Calculated properties

HSE06 on r2SCAN geometries gives an O atom (bonded to 2 Ga and 1 Zn; 3.56 Å from the defect) at interstitial H (charge -1; as H on metal; nearest metals Ga at 1.6 Å, Ga at 2.7 Å, Zn at 2.8 Å, Zn at 3.0 Å and Ga at 3.0 Å) in a-GaZnO (Ga:Zn = 2:1) (remark: such values missed their lab check; a learned potential made the glass; usually not the lowest form at this charge; includes a lasting rearrangement of the glass) a quadrupole coupling C_Q of ¹⁷O of 4.73 MHz.
r2SCAN+rVV10 gives one N atom on free-standing monolayer 1H-MoS2 with two S vacancies, one in each face and as close as they can be (remark: r2SCAN+rVV10 missed the one such barrier measured; bonds of the sheet break open; only between two bound sites, not for getting free; leaving the opening costs more) a barrier to pass through the sheet from where it lands of 0.30 eV.
ωB97M-V//r2SCAN+rVV10 gives RuCp2 adsorbed on fluorinated wurtzite ZnO(0001), with 5.6 bridging F per nm² (not dissociated, surface concentration 0.92E14 cm-2) (remark: not checked against measurements; the slab has an unscreened polarization field; a bond of the surface opens) an adsorption energy (negative if bound) of -1.25 eV.
optB88-vdW//rev-vdW-DF2 predicts that the reaction ZrCpCl3* + Al(CH3)3* → Al(CH3)3Cl* + ZrCpCl2* on Al-terminated D023-ZrAl3(110) (remark: the same calculation in rev-vdW-DF2 missed its lab check; only an estimate, as no saddle converged) has an activation barrier from the separately adsorbed reactants of 0.58 eV.
hybrid DFT (HSE06) gives a pair made of a zinc antisite on the gallium site and a lithium-on-zinc substitution in ZnGaInO4 in #10 (Ga and Zn ordered in rows, charge -1, spin 1/2, about C1 symmetry, nucleus: Ga with 4 O at 1.83 to 1.88 Å, 2.65 Å from the atom with the most spin) (remark: the isotropic part lacks core polarization) an isotropic ⁶⁹Ga hyperfine coupling a of -38.7 MHz and an axial ⁶⁹Ga hyperfine coupling b (A∥ = a + 2b) of 0.29 MHz.
r2SCAN+rVV10 gives the band of the bend of OH bonded to Si (one mode per cell) at the reacting site before the step Mg-O-H* + Hf(NMe2)4 → Mg-O-Hf(NMe2)3* + HNMe2 (earlier: MgCp2 binds at O-H and loses Cp as CpH, then H2O replaces the grafted group's Cp with OH, releasing CpH) on hydroxylated (101) face of α-cristobalite SiO2 with 4.9 OH nm⁻² present as single silanols (computational cell 1.6 nm² in area) (remark: not checked against measurements; other bonds also changed, which the equation doesn't show) an infrared intensity (per cell, field normal to the surface) of 28 km/mol.
DFT (PBEsol) gives a CaTiO3-based perovskite alloy with 4 Bi on the Ca sublattice and 4 Sc on the Ti sublattice per 8 formula units (one quasi-random supercell, σ = 0, SG Cc, pseudocubic setting a ≤ b ≤ c, one domain, 0 K, clamped (constant strain)) (remark: the same calculation in r2SCAN+rVV10 missed its lab check; the perovskite cell's tilts and polarity may come from its cation order; the cell is polar, so this may be a frozen ferroelectric's response; r2SCAN+rVV10 overestimates undoped CaTiO3's permittivity) a permittivity between fields of ±1 MV/cm (along c) of 52.1, a polarization induced by 1 MV/cm (along c, in the stiffer sense) of 3.92 μC/cm², an energy density stored at 1 MV/cm (along c, in the stiffer sense) of 1.90 J/cm³, a polarization induced by 1 MV/cm (along c, in the softer sense) of 5.14 μC/cm² and an energy density stored at 1 MV/cm (along c, in the softer sense) of 2.74 J/cm³.
ωB97M-V/SMD//B3LYP-D4 with no outer waters predicts that the aqueous conversion of [CuI2(H2O)]⁻ (distorted trigonal planar, singlet) to [CuI2]⁻ (linear, singlet) (water gained or lost referenced to the liquid) (remark: not checked against measurements) has a standard Gibbs energy change at 25 °C of -9.8 kJ/mol.
ωB97X-D3(BJ) gives the transition state of the gas-phase reaction Hf(MeCp)2(CH3)2 + SiF(OH)(OSiH3)2 → Hf(OSiF(OSiH3)2)(MeCp)2(CH3) + CH4 (singlet path; second reactant: a molecular model of a silanol beside a fluoride; surface modeled: silica) a magnitude of the imaginary frequency of 313 cm-1, a Hf-H distance (additional bond between the two reactants) of 2.29 Å, a Hf-H Mayer bond order (additional bond between the two reactants) of 0.14 and a total Hirshfeld charge on the first reactant's atoms of 0.05 e.
harmonic transition-state theory on RPBE//rev-vdW-DF2 gives the reaction SiH2I2* → SiH2I* + I* on Si-terminated CoSi2(111) precovered with 1.8 PF3 per nm² (slab area 1.12 × 10⁻¹⁴ cm² per cell) a log10 of the backward rate constant in s⁻¹ (300 °C, per site at unit coverages) of -0.4.
HSE06-D3(BJ)//r2SCAN+rVV10 predicts that the etch reaction CuCl(s) + CH3OH(g) → Cu(OCH3)(g) + HCl(g) of solid CuCl in F-43m (remark: only r2SCAN+rVV10 has a lab check's verdict) has an overall reaction energy per atom removed of 4.03 eV.
r2SCAN ΔSCF on r2SCAN+rVV10 geometries predicts that a C atom (bonded to 3 H and Cl) of intact adsorbed CH3Cl on bare Cu(111) (coverage 1.14 per nm²) (remark: not checked against measurements) has a core-level C 1s binding-energy shift (relative to C bonded to 3 H and Cl in gaseous CH3Cl, after adding the adsorbate-free surface's work function) of -1.89 eV, an initial-state part of the C 1s shift (relative to C bonded to 3 H and Cl in gaseous CH3Cl, after adding the adsorbate-free surface's work function) of 0.99 eV and a final-state (screening) part of the C 1s shift (relative to C bonded to 3 H and Cl in gaseous CH3Cl, after adding the adsorbate-free surface's work function) of -2.88 eV.
HSE06 ΔSCF on r2SCAN geometries gives a hydroxyl's O at an O vacancy holding two H (charge +2) in amorphous 1:4:1 indium-gallium-zinc oxide (remark: a learned potential made the glass; some sites aren't minima in HSE06; some sites include a lasting rearrangement of the glass) a scatter (1σ) of the core-level O 1s binding-energy shift (over 9 sites) of 0.36 eV.
r2SCAN+rVV10//rev-vdW-DF2 predicts that an adlayer of AlCl on Al-terminated NiAl(100) (1.0 nm² cell) (remark: not checked against measurements; at best metastable in rev-vdW-DF2; a forced packing, past saturation) has a mean adsorption energy per adsorbate (negative if bound) (12.1 per nm²) of -1.96 eV.
r2SCAN on HSE06 geometries predicts that a pair made of an oxygen vacancy defect and a magnesium-on-titanium substitution in rutile TiO2 in #136 (charge -1, spin 1/2, about C1 symmetry, nucleus: O with 3 Ti at 1.88 to 2.05 Å, 2.05 Å from the atom with the most spin, mean of 2 alike) has a quadrupole coupling eQVzz/h of ¹⁷O of 1.29 MHz and a net spin on the atom (in its Voronoi cell) of 0.010 electrons.
hybrid DFT (HSE06) gives a pair made of a hydrogen interstitial defect and a substitutional magnesium dopant in cubic diamond (C) (most favourable atomic arrangement for each defect charge) a relaxation volume (charge 0) of 12.7 Å³, a slope of the formation energy with tensile biaxial strain in the (001) plane (charge 0, minimum over orientations) of -696 meV/%, a slope of the formation energy with tensile biaxial strain in the (001) plane (charge 0, maximum over orientations) of -603 meV/%, a slope of the formation energy with tensile strain under uniaxial stress along [110] (charge 0, minimum over orientations) of -394 meV/% and a slope of the formation energy with tensile strain under uniaxial stress along [110] (charge 0, maximum over orientations) of -237 meV/%.
rev-vdW-DF2//r2SCAN+rVV10 predicts that the reaction Hf* + 4 F* + 4 Hacac(g) → Hf vacancy + Hf(acac)4(g) + 4 HF(g) at a top Hf atom (originally bonded to 6 F; already out on the surface, 6.3 Å from its lattice site) on fluorinated (-111) facet of m-HfO2 carrying 18.3 F per square nanometre (reconstructed surface, 1.31 nm² cell) (remark: r2SCAN+rVV10 missed its lab check on which materials etch; the surface has many rebuilt forms, and lower ones may exist; the surface is metastable, as it has a lower form) has an overall reaction energy per atom removed of 2.37 eV.
harmonic transition-state theory on rev-vdW-DF2 predicts that the reaction Rh(CH2CHCHCH2)(Cp)* + O* → Rh(CH2CHCHCH2)* + cyclo[CH(O)CHCHCHCH]* on Rh(100) (remark: this method missed its lab check on barriers; an adsorbate's ring lies on the surface, and has nearly left its metal; only an estimate, as no saddle converged) has a log10 of the forward rate constant in s⁻¹ (200 °C, per site at unit coverages) of -4.7, a log10 of the forward rate constant in s⁻¹ (300 °C, per site at unit coverages) of -1.6 and a log10 of the forward rate constant in s⁻¹ (400 °C, per site at unit coverages) of 0.5.
HSE06 on r2SCAN geometries gives an O atom (bonded to 2 Ga and 1 Zn; 2.87 Å from the defect) at an O vacancy holding one H (charge +1; as H on metal; the missing O was bonded to 2 Ga and 1 Zn; nearest metals Ga at 1.8 Å, Ga at 1.9 Å, Zn at 2.2 Å, Ga at 2.9 Å and Zn at 3.4 Å) in amorphous In-Ga-Zn oxide (In:Ga:Zn = 1:3:2) (remark: such values missed their lab check; a learned potential made the glass) a quadrupole coupling C_Q of ¹⁷O of 5.76 MHz.
r2SCAN+rVV10 predicts that one Ar atom in a-MgAl2O4 (at one cell's bottleneck, in a ring of 4 Al, 1 Mg and 5 O atoms, centred 1.57 Å from the nearest atom of the undisturbed glass, closest contact Ar to O 2.48 Å, at the transition state) (remark: a learned potential made the glass; bonds of the glass change; a lower path may be missing) has a Bader charge of Ar of -0.08 e, a largest displacement of an atom of the glass of 0.92 Å and a strain energy of the glass of 2.12 eV.
DFT (PBEsol) gives disorder due to antisite defects in YAl3 in #194 (chemical long-range order 0.00 on a scale from 0 for random to 1 for ordered) (remark: the lattice partly rebuilt itself on relaxing; a cell changed shape, which a film might not allow) a density of states at the Fermi level of 0.51 states/(eV atom) and an energy above the perfect crystal of 0.212 eV/atom.
HISS predicts that a pair made of a silicon vacancy defect and a magnesium-on-silicon substitution in 4H-SiC (Si(h) and Si(k) sites, total magnetization 2 μ_B (q = -2) and 3 μ_B (q = -3)) (remark: the same atoms are lower as another defect; the spin is unsure; may be a broken-symmetry spin state; the pair isn't bound at some charges; this method missed its lab check) has a transition level above valence band (-2/-3) of 2.59 eV and a transition level below conduction band (-2/-3) of 1.09 eV.
rev-vdW-DF2 predicts that bond scission in adsorbed CH3N yielding CH2N* + H* on the Ni/Si termination of NiSi(010) (Miller indices for b < a < c) (remark: the barrier may be too low, as DFT didn't follow the whole path) has a C-H distance in the transition state (breaking bond) of 1.73 Å, a magnitude of the transition state's imaginary frequency (rigid slab) of 492 cm-1, a net Bader charge on the adsorbate in the transition state of -1.36 e and a zero-point correction to the forward barrier of -0.18 eV.
r2SCAN-D4//ωB97X-D3(BJ) predicts that the gas-phase dissociative electron attachment e⁻ + Cu(allyl)2 → Cu(allyl)⁻ + allyl (remark: not checked against measurements) has a thermochemical threshold energy at 0 K of 1.01 eV.